[HSE06 (relaxed in HSE06)] interstitial O in amorphous In-Ga-Zn oxide (In:Ga:Zn = 2:1:1), at a site where it rests at charge 0 as a peroxide ion, with O bonded to In at 2.25 Å, In at 2.27 Å, In at 2.28 Å, and O bonded to In at 2.15 Å, In at 2.59 Å, Fermi level at the conduction band minimum, against ½O2 (remark: a learned potential made the glass; not checked against measurements, and a related check on crystals missed; one site in one model): energy required to form the defect in charge state 0 = 1.09 eV
[rev-vdW-DF2] CHCC surface species on a TaSi2(10-12) slab with silicon termination (remark: this method missed its lab check; the surface itself rearranges): reaction energy of formation from gaseous CH4 and gaseous H2 = 3.59 eV
[RPBE//rev-vdW-DF2] Mo(C6H6) adsorbed on the Mo(110) surface (remark: the same calculation in rev-vdW-DF2 missed its lab check): formation energy with Mo(s), CH4(g) and H2(g) as reference states = 7.16 eV
[RPBE//rev-vdW-DF2] CH3CH adsorbed on the Rh(211) surface (remark: the same calculation in rev-vdW-DF2 missed its lab check): reaction energy of formation from gaseous CH4 and gaseous H2 = 1.63 eV
[hybrid DFT (HSE06)] hydrogen interstitial near the heterointerface of an amorphous SiO2 film on amorphous InGaZnO4, 0.6 Å into the amorphous InGaZnO4 from interface 2, bonded to 1 O at charge +1, bonded to 1 O at charge -1, Fermi level at the VBM of amorphous InGaZnO4, against H2 molecules (remark: one site in one model; its depth differs with its charge; not checked against measurements): formation energy of the +1 charge state = -3.03 eV
[rev-vdW-DF2] atomic H on C2H5-precovered Ru(10-15) (5.9 C2H5/nm²), slab cell with a surface area of 1.35 nm² (remark: this method missed its lab check on clean surfaces; the layer rearranges into a lower form than its reference; the search may have missed a lower arrangement of the layer): reaction energy of formation from gaseous H2 = -0.60 eV, ΔΔE_ads vs. clean surface (positive = weaker binding) = 0.04 eV
[hybrid DFT (HSE06)] missing O atom near the interface of amorphous Al2O3 with amorphous InGaZnO4, layer: amorphous InGaZnO4, distance from interface 2: 0.7 Å, bonded atoms: 1 Al + 1 Ga + 1 In, Fermi level: VBM of a-InGaZnO4, reference: O2 molecules (remark: one site in one model; not converged with the cell's size; a lower structure may be missing; not checked against measurements): formation energy of the +2 charge state = -1.28 eV
[rev-vdW-DF2] CH3CH(CH3)NH surface species on a CoSi2(111) slab with silicon termination (remark: this method missed its lab check): E_form (ref. CH4(g), NH3(g), H2(g)) = 0.89 eV
[optB88-vdW//rev-vdW-DF2] Cp adsorbed on N/Ti-terminated TiN(100) (remark: the same calculation in rev-vdW-DF2 missed its lab check): reaction energy of formation from gaseous CH4 and gaseous H2 = 4.64 eV
[HISS] interstitial O near the interface of SiO2 on Si3N4, 0.5 Å into the amorphous Si3N4 from interface 1, bonded to 2 Si at charge +1, bonded to 2 Si at charge -2, Fermi level at the VBM of amorphous Si3N4, against O2 molecules (remark: one site in one model; its depth differs with its charge; not checked against measurements): formation energy of the -2 charge state = 3.43 eV
[optB88-vdW//rev-vdW-DF2] surface-bound cyclo-CH(SiI)CHCHCHCH on Si-terminated, (210)-oriented TiSi (unit cell with b < c < a) (remark: the same calculation in rev-vdW-DF2 missed its lab check): formation energy relative to HI(g), SiH4(g), CH4(g) and H2(g) = 3.46 eV
[RPBE//rev-vdW-DF2] CH3CC on CsCl-structured RuSi(110), mixed Ru/Si termination (remark: the same calculation in rev-vdW-DF2 missed its lab check): reaction energy of formation from gaseous CH4 and gaseous H2 = 4.54 eV
[hybrid DFT (HSE06)] an interstitial O2 molecule in amorphous In-Zn oxide (In:Zn = 1:1), at a site beside a void where it rests at charge 0 as a triplet O2 molecule, with O bonded to Zn at 2.39 Å, and O bonded to Zn at 2.46 Å, Fermi level at the conduction band minimum, against O2 gas (remark: a learned potential made the glass; not checked against measurements, and a related check on crystals missed; without dispersion; one site in one model; includes a lasting rearrangement of the glass): energy required to form the defect in charge state -2 = 0.58 eV
[RPBE//rev-vdW-DF2] Al/Sc-terminated Al3Sc(111) with adsorbed CH3C(CH)CH2 (remark: the same calculation in rev-vdW-DF2 missed its lab check): reaction energy of formation from gaseous CH4 and gaseous H2 = 4.39 eV
[DD-PBE0] interstitial molecular O2 in low-density amorphous InGaZnO4 (ρ = 4.75 g/cm³), referenced to O2 gas with the Fermi level at the bottom of the conduction band, in the configuration beside a void that for defect charge 0 is triplet O2, one oxygen atom bonded to no metal and the other to zinc at 2.45 Å (remark: a learned potential made the glass; not checked against measurements, and a related check on crystals missed; without dispersion; one site in one model): energy required to form the defect in charge state 0 = -0.03 eV
[r²SCAN+rVV10//rev-vdW-DF2] SiCl2CH3/TiSi2(021) adsorption system (C49 phase, Si outermost layer, axes ordered a < c < b) (remark: the same calculation in rev-vdW-DF2 missed its lab check): formation energy relative to CH4(g), SiH4(g), HCl(g) and H2(g) = -2.46 eV
[HISS] interstitial O in amorphous In-Ga-Zn oxide (In:Ga:Zn = 1:3:6), at a site where it rests at charge 0 as a peroxide ion, with O bonded to Ga at 2.25 Å, In at 2.27 Å, and O bonded to Ga at 1.92 Å, Zn at 2.03 Å, Zn at 2.27 Å, Fermi level at the conduction band minimum, against ½O2 (remark: a learned potential made the glass; not checked against measurements, and a related check on crystals missed; one site in one model): energy required to form the defect in charge state 0 = 0.80 eV, energy required to form the defect in charge state -2 = -2.03 eV
[hybrid DFT (HSE06)] oxygen vacancy (V_O) in amorphous gallium zinc oxide with Ga:Zn = 1:5, mean over 11 sites with 4 Zn around the O site, Fermi level at the conduction band minimum, against ½O2 (remark: a learned potential made the glass; not checked against measurements): energy required to form the defect in charge state +2 = 4.12 eV
[hybrid DFT (HSE06)] F_O in amorphous In-Ga-Zn-O (In:Ga:Zn = 3:1:2), O position with first-shell In at 2.07, 2.13, 2.15 Å in the undefected host, EF at the CB minimum, (1/2)F2 and (1/2)O2 as energy references (remark: a learned potential made the glass; not checked against measurements; one site in one model): energy required to form the defect in charge state +1 = -1.74 eV
[HISS] O-site N dopant in a-Ga2O3, O position with first-shell Ga at 1.81, 1.87, 1.92 Å in the undefected host, EF at the CB minimum, (1/2)N2 and (1/2)O2 as energy references (remark: a learned potential made the glass; not checked against measurements, and a related check on crystals missed; one site in one model): energy required to form the defect in charge state +1 = 7.23 eV, energy required to form the defect in charge state -1 = 2.90 eV
[HISS] interstitial F in amorphous In-Ga-Zn oxide (In:Ga:Zn = 1:1:4), at a site where it rests at charge -1 as a fluoride ion, with F bonded to Ga at 2.00 Å, Zn at 2.14 Å, Zn at 2.50 Å, Fermi level at the conduction band minimum, against ½F2 (remark: a learned potential made the glass; not checked against measurements; one site in one model): energy required to form the defect in charge state -1 = -3.74 eV
[HISS] interstitial H in the Si4O5N2/Si(001) interface region, 1.3 Å into the Si from interface 1, bonded to 1 Si at charge +1, bonded to 1 Si at charge -1, Fermi level at the VBM of Si, against H2 molecules (remark: one site in one model; a lower state of another sort isn't counted; not checked against measurements): formation energy of the 0 charge state = 1.09 eV
[r²SCAN+rVV10//rev-vdW-DF2] MoI2 on Si-terminated tetragonal MoSi2(112) (remark: the same calculation in rev-vdW-DF2 missed its lab check): formation energy with Mo(s), HI(g) and H2(g) as reference states = -3.73 eV
[rev-vdW-DF2] Cp adsorbed on Al/Ni-terminated NiAl(110) precovered with 3.7 I per nm², slab cell with a surface area of 1.64 nm² (remark: this method missed its lab check on clean surfaces): reaction energy of formation from gaseous CH4 and gaseous H2 = 5.24 eV
[HSE06 (relaxed in HSE06)] O-site F dopant in a-In2O3, O site, host d(O–In) = 2.10, 2.18, 2.21, 2.22 Å, EF = E_CBM, μ = ½E(F2) and ½E(O2) (remark: a learned potential made the glass; not checked against measurements; one site in one model): energy required to form the defect in charge state +1 = -1.31 eV
[optB88-vdW//rev-vdW-DF2] Si/Ti-terminated Ti5Si3(0001) with adsorbed Ti(CH3NCH2) (remark: the same calculation in rev-vdW-DF2 missed its lab check): formation energy relative to Ti(s), CH4(g), NH3(g) and H2(g) = 0.00 eV
[rev-vdW-DF2] Co(acac) adsorbed on Co/Si-terminated CoSi(100), acac: acetylacetonate (remark: this method missed its lab check): formation energy relative to Co(s), CH4(g), H2O(g) and H2(g) = 4.23 eV
[HISS] germanium vacancy close to the interface between SiO2 and Si0.75Ge0.25(001) strained to the Si lattice constant, 0.5 Å into the Si0.75Ge0.25 from interface 1, at a site bonded to 1 Ge + 3 Si, Fermi level at the VBM of Si0.75Ge0.25, against Ge (remark: one site in one model; includes a wider rearrangement of the stack; a lower state of another sort isn't counted; not checked against measurements): formation energy of the -2 charge state = 4.46 eV
[RPBE//rev-vdW-DF2] CuH adsorbed on Cu(111) (remark: the same calculation in rev-vdW-DF2 missed its lab check): reaction energy for formation from Cu(s) and H2(g) = 0.88 eV
[RPBE//rev-vdW-DF2] SiBr adsorbed on W(110) (remark: the same calculation in rev-vdW-DF2 missed its lab check): E_form (ref. SiH4(g), HBr(g), H2(g)) = -2.23 eV
[rev-vdW-DF2] CH3N surface species on an Al3Ti(110) slab with aluminum termination (remark: this method missed its lab check): E_form (ref. CH4(g), NH3(g), H2(g)) = -0.14 eV
[rev-vdW-DF2] SiCl2I adsorbed on Si-terminated tetragonal WSi2(112) (remark: this method missed its lab check): formation energy relative to HCl(g), SiH4(g), HI(g) and H2(g) = -3.56 eV